Formula	Symmetry	Case	Method	Remark	Result
amorphous indium zinc oxide with an atomic In:Zn ratio of 5:1	-	O atom (bonded to 2 In and 2 Zn; 3.30 Å from the defect) at an O vacancy holding one H (charge +1; as H on metal; the missing O was bonded to 4 In and 1 Zn; nearest metals Zn at 1.9 Å, In at 2.4 Å, In at 2.6 Å, In at 2.8 Å and In at 2.8 Å)	r2SCAN	such values missed their lab check; a learned potential made the glass	quadrupole coupling C_Q of ¹⁷O -2.09 MHz; field-gradient asymmetry η 0.51
Si2ON2	Cmc21	Re on Si's site	G₀W₀@r2SCAN + r2SCAN relaxation energies	spin-orbit coupling matters here, and is left out; less sure for a partly filled d or f shell; a charge may not be stable; an unsure finite-size correction; the carriers may be the host's own; the host's gap may be too narrow; not converged with the cell's size; not checked against measurements	transition level above valence band (-3/-4) 7.12 eV
clean Al0.5Ga0.5N(10-10)	-	reaction NH3(g) → NH2* + H* (dissociative adsorption; NH2 goes to the Ga atom and H to the N atom) at two bonded surface atoms (bare Ga and bare N), 1.27 nm² cell	ωB97M-V//r2SCAN+rVV10	not checked against measurements; one random arrangement of the alloy; the adsorbed state is at another site	adsorption energy before reaction (negative if bound) -1.92 eV
Cl-for-Se substitution in a freestanding 1T-phase SnSe2 monolayer	-	-	rev-vdW-DF2	depends on the cell's size; a lower bound, as the guest's own compounds aren't counted; not checked against measurements	formation energy when neutral (Sn-rich, with Cl from Cl2 gas) -1.52 eV; formation energy when neutral (Se-rich, with Cl from Cl2 gas) -1.11 eV
polar orthorhombic (Pca21) ZrO2 with Y on 12.5% of the cation sites and Ta on 12.5% of the cation sites	-	stress-free, one quasi-random Zr24Y4Ta4O64 cell	r2SCAN+rVV10	not checked against measurements	lattice constant a 5.277 Å; lattice constant b 5.075 Å; lattice constant c 5.099 Å
gas-phase reaction TaH3Cp2 → TaHCp2 + H2	-	-	ωB97M-V//PBE0-D3(BJ)	not checked against measurements	reaction enthalpy at 298 K 125.1 kJ/mol
gas-phase reaction TaMeCl4 → TaCl4 + Me	-	-	a collision-limit estimate on ωB97M(2)//PBE0-D3(BJ)	not checked against measurements	log10 of an upper bound on the high-pressure rate constant in s⁻¹ (200 °C) -7.4; log10 of an upper bound on the high-pressure rate constant in s⁻¹ (300 °C) -2.9; log10 of an upper bound on the high-pressure rate constant in s⁻¹ (400 °C) 0.2
decomposition of H2O* into OH* and H* over Ni/Si-terminated NiSi(010) (lattice constants ordered b < a < c)	-	-	harmonic transition-state theory on r2SCAN+rVV10//rev-vdW-DF2	the same calculation in rev-vdW-DF2 missed its lab check on barriers	log10 of the forward rate constant in s⁻¹ (200 °C) 12.9; log10 of the forward rate constant in s⁻¹ (300 °C) 12.8; log10 of the forward rate constant in s⁻¹ (400 °C) 12.8; log10 of the backward rate constant in s⁻¹ (300 °C, per site at unit coverages) 1.3; log10 of the reaction probability per collision from the gas (300 °C) 0.0